{"compound": "Ca₃SnTe₄", "space_group": "#166", "method": "r²SCAN+rVV10, without spin-orbit coupling, over all directions", "effective mass of electrons [m_0]": 0.46}